First-principles data

[r²SCAN+rVV10] (010) face of orthorhombic NiSi (Pnma, b shortest), initially bare, with bromine adsorbed at an areal density of 0.9 atoms nm⁻², surface area of 1.13 nm² per cell (remark: the starting surface has a lower form): electron work function = 4.94 eV, ΔΦ relative to the unmodified surface = 0.16 eV
[HSE] N on Si's site with added H near the interface of Al2O3 on Si(001), 3.5 Å into the Si from interface 1, the upper (001) face of Si against Al2O3 (remark: one site in one model): net spin magnetic moment in charge state -1 = 1 μB, maximum Hirshfeld spin moment on a single atom (Si), charge state -1 = 0.50 μB
[HSE] Ga vacancy near the pseudomorphic Al0.5Ga0.5N/GaN(0001) interface, 6.0 Å from interface 2 into the Al0.5Ga0.5N facing the N-polar (000-1) face of GaN, bonded to 4 N (remark: one site in one model): net spin magnetic moment in charge state -3 = 0.00 μB, minimum N–N distance across the vacancy (q = -3) = 3.54 Å
[harmonic transition-state theory on RPBE//rev-vdW-DF2] dissociation of adsorbed Hf(NH2) into Hf* and NH2* on Hf/N-terminated HfN(100) (remark: the program warned about an electronic state): log10 of the forward rate constant in s⁻¹ at 200 °C = 0.2, log10 of the forward rate constant in s⁻¹ at 300 °C = 2.4, log10 of the forward rate constant in s⁻¹ at 400 °C = 4.0, log10 of the reverse reaction rate per site in s⁻¹ at unit coverages and 300 °C = 11.7
[r²SCAN] C solute at the Σ3 (111)[1-10] STGB in fcc Cu, substitutional at a Cu site 0.9 Å from the GB plane, one solute per 0.66 nm² (remark: this method missed its lab check; the solute relaxes over 1 Å off that site): solute trapping energy relative to an interstitial site in bulk Cu, negative if trapped = 1.01 eV
[a collision-limit estimate on ωB97M-V//PBE0-D3(BJ)] the gas-phase reaction AlMeCl2(OH2) → AlMeCl2 + H2O (remark: not checked against measurements): log10 k∞ (s⁻¹), upper bound, 200 °C = 6.3, log10 k∞ (s⁻¹), upper bound, 300 °C = 8.1, log10 k∞ (s⁻¹), upper bound, 400 °C = 9.4
[PBE0-D3(BJ)/SMD//B3LYP-D4 with 12 explicit outer waters] ligand exchange [As(OH)3] + C6H6O2 → [As(C6H4O2)(OH)] + 2 H2O in water, ligand, in any protonation state: catecholate (remark: not checked against measurements, and ωB97M-V/SMD's mean absolute error on binding constants is 1.8 log units; a structure keeps a stray imaginary mode): logarithm of the equilibrium constant (log_10 K) at 25 °C = -1.4
[rev-vdW-DF2//r²SCAN+rVV10] Cl-substituted bixbyite In2O3(111) (initially bare, 5.1 O nm⁻² replaced, 2 Cl for each), removal of one surface atom as InCl3(g), surface area of 1.78 nm² per cell (remark: not checked against measurements; a rebuilt layer, which a real surface needn't reach; an upper bound): energy cost of removal at the easiest site found, with any ligands abstracted from the surface = 0.89 eV
[r²SCAN+rVV10] AlMe2Cl adsorbed on amorphous SiO2 with 2.1 OSiMe3 and 2.1 OH per nm², adsorbed without dissociation, 0.69/nm² (remark: distant slab atoms move, so it may depend on the cell's size; one small patch, and a learned potential made the glass; the surface is metastable, as it has a lower form): Bader charge on the adsorbate (net, positive for electron loss) = 0.02 e, adsorption-induced vacuum level shift = 0.36 eV
[HSE06 on r²SCAN geometries] amorphous Ga-Zn-O with Ga:Zn = 1:5, Zn atom (neighbours O at 1.93, 1.94, 1.94 and 2.13 Å; nearest metal Zn at 2.87 Å; 7.24 Å from the defect) at an O vacancy holding one H (charge 0; as H on metal; the missing O was bonded to 1 Ga and 2 Zn; nearest metals Zn at 1.8 Å, Zn at 2.1 Å, Zn at 2.7 Å, Zn at 2.8 Å and Ga at 2.8 Å) (remark: not checked against measurements; a learned potential made the glass; the structure isn't a minimum in HSE06; the isotropic part lacks core polarization; this form is never the stable one in HSE06): zinc-67 isotropic hyperfine constant = 5.9 MHz, smallest-magnitude principal value of the ⁶⁷Zn hyperfine tensor = 5.1 MHz, intermediate-magnitude ⁶⁷Zn A-tensor principal component = 5.3 MHz, ⁶⁷Zn hyperfine tensor eigenvalue of greatest magnitude = 7.3 MHz
[r²SCAN] RuSi in Pm-3m, B trapped at a vacancy of Ru, B next to 2 Si and 4 Ru, host Si displaced off the lattice sites: q_Bader(B) = -1.18 e, B Bader volume = 9.0 Å³
[LAK on r²SCAN geometries] amorphous In-Zn oxide (In:Zn = 1:5), Zn atom (bonded to 4 O at 1.94 to 2.12 Å), defect-free, quenched sample 1 (remark: such values missed their lab check; a learned potential made the glass): C_Q (e²qQ/h) of ⁶⁷Zn = 38.5 MHz
[rev-vdW-DF2//r²SCAN+rVV10] initially bare Si0.5Ge0.5(100), with buckled dimers (p(2×2)), after adsorbing 8.2 Br per nm², reaction 1/2 Br2(g) → Br(surface), surface area of 1.23 nm² per cell (remark: r2SCAN+rVV10 missed its lab check on metals; a rebuilt layer, which a real surface needn't reach; one random arrangement of the alloy): integral reaction energy at this coverage, averaged from zero coverage = -1.70 eV, interval-averaged reaction energy (coverage from 6.5/nm² to the current coverage) = -0.72 eV
[scalar-relativistic PBE0] isolated system of one neutral chlorine atom and one neutral palladium atom, lowest state found, referenced to the free atoms (remark: not checked against measurements): V(r = 2 Å) = -2.470 eV
[HSE06-D3//r²SCAN+rVV10] WCl6 on the bare (101) surface of anatase TiO2, adsorbed without dissociation, 0.86/nm² (remark: not checked against measurements; at best metastable, as a reacted form is lower in r2SCAN+rVV10): adsorption energy (negative if bound) = -1.03 eV
[PBEsol ΔSCF on r²SCAN+rVV10 geometries] bare Ru(0001) slab, C atom (bonded to H and 2 C, and to Ru of the surface; one of 2 alike) of intact adsorbed pyridine, adsorption density 0.99 nm⁻² (remark: not checked against measurements): core-level C 1s binding-energy shift (relative to C bonded to H and 2 C in gaseous pyridine, 1.39 and 1.39 Å from its heavy neighbours, after adding the adsorbate-free surface's work function) = -1.31 eV
[r²SCAN with semicore states] glassy InGaZnO4, Ga atom (bonded to 5 O at 1.83 to 2.11 Å), quenched sample no. 6, free of defects (remark: such values missed their lab check; a learned potential made the glass): ⁷¹Ga quadrupolar coupling constant C_Q = -27.3 MHz
[ωB97M-V/SMD//B3LYP-D4] second transition state in the aqueous cleavage of the Hf-O bond of Hf(OH)3-OZr(OH)3 (a cluster model of doped or mixed HfO2) by HCl, 3 further explicit waters, etchant at 1 mol/L, its parts already together, a path on which the metal first binds the new group; at this point: Hf-O breaks: Hf-O Wiberg bond order (bond to the leaving group) = 0.05, charge of the central Hf in Knizia's intrinsic atomic orbital scheme = 1.66 e, charge of the departing O atom in the intrinsic atomic orbital basis = -0.86 e
[r²SCAN+rVV10] W(110) (clean surface), full inhibitor layer of acetone (bound by acetone → C3H5O* + ½ H2), supercell area 1.48 nm², surface density 4.7 molecules per nm²: mean carbon-tungsten bond length to the surface = 2.38 Å, mean oxygen-tungsten bond length to the surface = 2.15 Å, mean fragment charge (Bader) for the largest adsorbed piece of a molecule = -1.12 e, difference in cell dipole moment, inhibited minus uninhibited surface (positive if its positive end points outward) = 1.35 e Å
[ωB97M-V/SMD//B3LYP-D4] TS1 for Si–O bond cleavage in Si(OH)F2-OSiH3 (SiO2 cluster model) by aqueous OH⁻, 3 further explicit waters, etchant at 1 mol/L, associative path; at this point: Si-O forms and 2 H transfers: Si-O Wiberg bond order (bond to the leaving group) = 0.72, charge of the central Si in Knizia's intrinsic atomic orbital scheme = 1.99 e, charge of the departing O atom in the intrinsic atomic orbital basis = -1.02 e, bond order (Wiberg) of the nascent Si–O bond = 0.25
[HSE] CaF2 in Fm-3m, B on Ca's site (remark: the host's gap may be too narrow; this method missed its lab check): charge-state transition level (-1/+1) referenced to the VBM = 7.37 eV, charge-state transition level (-1/+1) under the CBM = 2.07 eV, charge-state transition level (-2/-1) referenced to the VBM = 8.40 eV, charge-state transition level (-2/-1) under the CBM = 1.04 eV
[ωB97M-V//ωB97X-D3(BJ)] gas-phase ligand-exchange reaction BBr3 + Zn(C2H5)2 → BBr2CH2CH3 + Zn(C2H5)Br (remark: not checked against measurements): enthalpy change from reactants to products at 298 K = -141.1 kJ/mol, Gibbs free energy change for the reaction at 100 °C and 1 bar = -142.3 kJ/mol, Gibbs free energy change for the reaction at 200 °C and 1 bar = -142.6 kJ/mol, Gibbs free energy change for the reaction at 300 °C and 1 bar = -142.9 kJ/mol, Gibbs free energy change for the reaction at 400 °C and 1 bar = -143.1 kJ/mol
[ωB97M-V/SMD//B3LYP-D4] aqueous oxidation of the Si-Si bond of SiH2(SiH3)-SiH3 (a cluster model of silicon) by H2O2 with F⁻, 3 additional explicit water molecules, 1 M preassociated etchant, stepwise oxidation (remark: this method missed its lab check): activation free energy at 25 °C (largest rise from the reactants or any earlier minimum) = 106.0 kJ/mol, per-bond log10 TST rate (rate in s⁻¹) for 1 M preassociated etchant at T = 25 °C = -5.8
[scalar-relativistic CCSD(T)] isolated system of one neutral molybdenum atom and one neutral rhodium atom, lowest state found, referenced to the free atoms (remark: not checked against measurements): V(r = 1.1 Å) = 110.8 eV, V(r = 1.2 Å) = 65.75 eV, V(r = 1.3 Å) = 38.09 eV, V(r = 1.4 Å) = 21.07 eV, V(r = 1.5 Å) = 10.73 eV, V(r = 1.6 Å) = 4.558 eV